Simulation summary

Compound, Space group, Case, Functional, Remark, Result
TiTaC2, P2/m, -0.75% uniaxial strain along [001], r2SCAN, -, volume 11 Å^3/atom
Ba3SrZr2Nb2O12, I4mm, "+1% uniaxial strain along [001], other dimensions held", r2SCAN, -, electronic density of states near the Fermi level (within about 0.4 eV) 0.204 states/eV per atom
AuCu5Sn6, C2/m, +1.5% uniaxial strain along [100], PBE, -, electronic density of states near the Fermi level (within about 0.4 eV) 0.360 states/eV per atom; strain energy Es 1.057 meV atom⁻¹; longitudinal stress in uniaxial tension (+) or compression (−) 0.904 GPa
Ni4Ag3In3, P2/m, +0.75% biaxial strain in the (100) plane, PBE, -, electronic density of states near the Fermi level (within about 0.2 eV) 0.613 states/eV per atom; strain energy Es 0.966 meV atom⁻¹; direction-averaged in-plane stress σip (positive for tension) 1.242 GPa
NbSiC2, "P3m1, trigonal", at 8 gigapascals, LAK, -, calculated bandgap energy 0.0 eV
In5N2As3, "R3m, rhombohedral", "uniaxial [0001] strain of +1.6%, laterally clamped", r2SCAN, -, mean nearest-neighbour distance 2.373 Å; shortest In nearest-neighbour distance 2.172 Å; longest In bond length in the first coordination shell 2.684 Å
Ni5V2Ge5, Cmcm, -, PBE, -, largest local magnetic moment (spin contribution) 0.000 Bohr magnetons
HfZrTiSiO8, P2, "+2% biaxial strain in the (100) plane, other dimensions held", r2SCAN, doubtful, electron band mass 1.30 m₀
Al4PAs3, "P-43m, cubic", -, HSE06@PBE, -, calculated bandgap energy 2.0 eV
Ni6GeSi2, P-62m, -, LDA, doubtful: it includes the strain energy of another functional's geometry, E_f -0.5 eV atom⁻¹
Ca2InVO6, "P21/c, monoclinic", -, PBE, -, E_f -2.4 eV atom⁻¹
Co4B3, "C2/c, monoclinic", +1% axial strain in the [001] direction, r2SCAN, -, net spin moment 0.5 Bohr magnetons per atom
Co3NiFe4, Im-3m, -, EAM (force field), without LO-TO splitting, maximum zone-center phonon frequency (no LO-TO splitting) 319 cm-1
SnGeSb4Te8, "Cm, monoclinic", +1.2% biaxial strain parallel to (001), PBEsol, -, strain energy Es 2.323 meV atom⁻¹; direction-averaged in-plane stress σip (positive for tension) 0.944 GPa
Mo3WS8, "Imm2, orthorhombic", -, GFN1-xTB (tight binding), doubtful: it relaxed to a cell whose proportions differ from the given one's by over 8%, volume 18 Å^3/atom
CdHgZnSe3, Imm2, -, SevenNet-l3i5 (machine-learned potential), -, lowest zone-centre optic mode frequency (negative when imaginary) 29.36 cm-1